According to r2SCAN, Au3In2 [P-3m1] has a cell volume per atom of 21.3 Å3/atom.
At the SevenNet-l3i5 (machine-learned potential) level, La2PtSb2 [P63/mmc, No. 194] shows a cell volume per atom of 29.8 Å3/atom.
According to PBEsol, Pb5MgSe3Te3 [P3m1, No. 156] (-1.5% biaxial strain parallel to (11-20)) has a cell volume per atom of 28.8 Å3/atom.
At the PBEsol level, Ba4RuAu [C2/m] shows a cell volume per atom of 41.0 Å3/atom.